At the SevenNet-0 (machine-learned potential) level, the (11-20) surface of MnHgSeTe in #156 (4.4 Å film) (remark: not the ground state) shows a surface energy of 0.2 J/m2.